crystal  space group  case  functional  remark  energy of formation [eV]
Ag3GaTe4  I-42m  neutral Te vacancy, 32-atom cell, from the pure elements  SOGGA  doubtful: it includes the strain energy of another functional's geometry  0.92
rhombohedral Pd₄Ni  #166  neutral Ni-site vacancy, 35-atom cell, Pd-rich  PET-OMat-S (machine-learned potential)  -  1.11